Calculated properties

Formula	Case	Functional	QTAIM charge of Cs [e]	μ_Cs (Hirshfeld) [μ_B]	N↑ − N↓ [μ_B]	Shortest Cs-S distance [angstrom]	Shortest Cs-Mo distance [angstrom]
lone cesium atom on a free-standing one-layer 1H-MoS₂ membrane with one vacant S column (two S atoms missing)	where the atom settles on the sheet	r2SCAN+rVV10	0.88	0.00	1	3.72	4.07